DFT results

## non-crystalline InGaZnO4 formed by cooling at 270 kelvin per picosecond, O atom (bonded to 1 In, 1 Ga and 1 Zn at 1.83 to 2.10 Å), undefected host, quenched structure no. 1
r²SCAN results
remark: such values missed their lab check; a learned potential made the glass; the sign means little, as η is near 1
NQCC C_Q for ¹⁷O: -2.39 MHz
electric-field-gradient (EFG) asymmetry η: 0.93

## GaN (gallium nitride), antisite N on the Ga sublattice, total magnetic moment 0 μB for q = 0 and 1 μB for q = -1, metastable configuration at q = 0
HISS results
remark: such values missed their lab check
vertical PL energy, conduction band electron captured by the defect at q = 0: 0.81 eV
vertical optical transition energy for electron ionization at q = -1: 2.59 eV
classical (Franck-Condon) emission energy for radiative hole capture at charge -1: 1.47 eV
vertical optical transition energy for hole ionization at q = 0: 3.24 eV

## the aqueous equilibrium [Ag(NH3)(H2O)3]⁺ ⇌ [Ag(NH3)(OH)] + 2 H2O + H⁺
PBE0-D3(BJ)/SMD//B3LYP-D4 with no outer waters and a literature proton hydration energy results
remark: the same calculation in ωB97M-V/SMD missed its lab check; the method's mean absolute error on like measurements is 4.1 log units
pKa value at 25 °C: 8.7

## Ru (P63/mmc), solute Ag on the (0001) surface, unreconstructed, with the B step (close-packed, with a triangular microfacet), on the vicinal (01-19) surface with terraces 10.5 Å wide on average, between A and B steps in turn, one Ag per 8.1 Å of step, with Ag in place of a top-layer Ru atom in the terrace's middle
GGA-PBEsol results
z − z(unrelaxed terrace): 0.30 Å
minimum Ag-Ru distance: 2.78 Å

## gaseous HfI4, name: hafnium tetraiodide
binary-encounter-Bethe (BEB) theory on Hartree-Fock orbitals with an ωB97M-V threshold results
remark: not checked against measurements; Hartree-Fock's electronic state may differ from DFT's
total electron ionization cross section at 70 eV: 23.7 Å²
total electron ionization cross section at 100 eV: 21.6 Å²
total electron ionization cross section at 200 eV: 15.8 Å²
total electron ionization cross section at 500 eV: 8.67 Å²
total electron ionization cross section at 1000 eV: 5.12 Å²

## CoSi2 (cobalt disilicide) (Fm-3m, #225), freestanding 1.84 nm (111) film, 18 atomic layers, Si termination top and bottom, bulk-truncated d12(Si–Co) = 0.77 Å, ordered O adatoms (8.2 nm⁻²) on the top face only
PBEsol on rescaled r²SCAN geometries results
remark: this method missed its lab check on elements' work functions
electron work function W, mean of the top and bottom sides: 6.03 eV

## NH⁺ + Si + 2e⁻ channel in electron ionization of gaseous HNSi, parent molecule: iminosilylene
PBE0-D3(BJ)//ωB97X-D3(BJ) results
remark: not checked against measurements; a ground state's spin is unsure
reaction threshold energy from thermochemistry at 0 K: 19.95 eV

## gas-phase reaction cyclo[CH(SiCl3)CHCHCHCH] → Cp + SiCl3
ωB97M(2)//PBE0-D3(BJ) results
remark: not checked against measurements
molar reaction enthalpy at 298 K: 326.2 kJ/mol

## TaCl4···SiH3Cl product complex formed by gas-phase abstraction from TaCl5 by SiH3, doublet state
ωB97X-D3(BJ) results
r(Ta–Cl) of the scissile bond: 2.73 Å
Ta-Cl Mayer bond order (bond broken by the reaction): 0.30
silicon–chlorine distance for the bond that the reaction forms: 2.10 Å
Mayer bond index of the Si-Cl bond that the reaction creates: 0.94

## V:HfO2, monoclinic P21/c, with V on 12.5% and compensating vacancies on 3.12% of the cation sites, stress-free, Hf27V4O64 SQS supercell, one configuration
r²SCAN+rVV10 results
⟨Z*⟩ of V: 5.08 e
⟨Z*⟩ of Hf: 5.24 e
⟨Z*⟩ of O: -2.53 e

## 4H-silicon carbide (P63mc, #186), C-H pair (C_Si–H_i), 4H polytype, charge -1, on the Si site with 4 C at 1.88 to 1.89 Å, atom: C with 3 Si at 1.78 Å, 1.6 Å from the defect
r²SCAN results
C Bader charge q (ground state): -2.57 e
Bader charge difference Δq of C (defective minus pristine crystal): 0.16 e

## Si (silicon) (Fd-3m, #227), (111)[11-2] shear at a constant hydrostatic pressure of 4 GPa, other stress components relaxed, stress and strain relative to the hydrostatic state
HSE06 on r²SCAN geometries results
remark: on a coarse k-mesh that may miss the band edges
bandgap at the r2SCAN peak stress: 0.00 eV

## clean Ge(001)-2×1, band of the antisymmetric Si-H stretch of SiH3 bonded to Si (one mode per cell) at the reacting site after the step Si2H6(g) → Si2H5* + H* (at neighbouring atoms of two dimers in one row (bare Ge and bare Ge)), 2.6 nm² cell
GGA-PBEsol results
remark: the product may have lower forms
harm. freq.: 2147 cm⁻¹

## LiRuSn4 (I4/mcm, #140), at the r2SCAN equilibrium geometry
GGA-PBEsol results
mean Fermi velocity vF: 5.58 ×10⁵ m/s

## CH3N adsorbed on Al-terminated RuAl(100)
rev-vdW-DF2 results
q_ads (Bader): -1.45 e
adsorbate-induced work function change, one adsorbate per 1.07 nm²: 0.03 eV
highest harmonic vibrational frequency of the adsorbate: 2915 cm⁻¹

## an isolated pair of neutral H and As atoms, lowest electronic state found, relative to the separate atoms
scalar-relativistic Hartree-Fock results
remark: not checked against measurements
interaction potential at an internuclear distance of 0.6 Å: 47.29 eV
interaction potential at an internuclear distance of 0.7 Å: 28.33 eV
interaction potential at an internuclear distance of 0.8 Å: 16.44 eV
interaction potential at an internuclear distance of 0.9 Å: 8.942 eV
interaction potential at an internuclear distance of 1 Å: 4.261 eV
interaction potential at an internuclear distance of 1.1 Å: 1.387 eV